Calculations on a neutral native F interstitial (F_i) in CsHgAlF6 (cesium mercury aluminum fluoride) (P312, trigonal) (27-atom supercell, referenced to the pure elements) with LDA (remark: doubtful: it includes the strain energy of another functional's geometry) yield a formation energy of -0.01 eV.
Calculations on a Sb-for-Sn substitution (Sb_Sn) (site 2 of 2) in ZrTaSn2S8 (zirconium tantalum tin sulfide) (P2/m, monoclinic) (1 out of 4) with r2SCAN (remark: doubtful: it includes the strain energy of another functional's geometry) yield a substitution energy of 1.21 eV.
With r²SCAN+SOC, we obtain for the Sr-Zn-In-Al compound Sr2Zn4InAl3 (P-4m2, tetragonal) a density of states within about 0.4 eV of the Fermi level of 0.356 states/eV per atom.
Calculations on a (11-20) slab of Mo-Ru-Ni compound Mo2Ru3Ni (P-6m2, hexagonal) (film 6.8 angstroms in thickness) with PBEsol yield a mean distance to the nearest neighbour of 2.515 Å, a distance between the film's outermost nuclei of 5.422 Å and a shortest distance between two atoms of 2.318 Å.
Calculations on a neutral vacancy on the Ru sublattice (V_Ru) (site 2 of 2) in Ti-Ru-Pd compound Ti8Ru3Pd (P4/mmm, tetragonal) (48-atom supercell, referenced to the pure elements) with r²SCAN+SOC (remark: doubtful: it includes the strain energy of another functional's geometry) yield a formation energy of 2.88 eV.
Calculations on Cl substituting for O (site 2 of 3) in BaCaHf2O6 (Imm2) (1 in 18) with LDA (remark: doubtful: it includes the strain energy of another functional's geometry) yield a substitution energy of 4.94 eV.
Calculations on a neutral vacancy on the P sublattice (V_P) (next to 1 Al and 3 Ga) in Ga2Al2NP3 (R3m, rhombohedral) (periodic cell with 32 atoms) with PBEsol (remark: doubtful) yield a net spin moment of the cell of 0.250 μB and a largest spin moment on one atom of 0.025 μB.
In experiments on bulk TaRh (phase not stated), the band gap is 0 eV (a metal, no gap). With HSE06, we obtain for a (001) slab of Ta-Rh compound TaRh (Pmma, orthorhombic) (film 14.3 angstroms in thickness) a calculated band gap of 0.00 eV.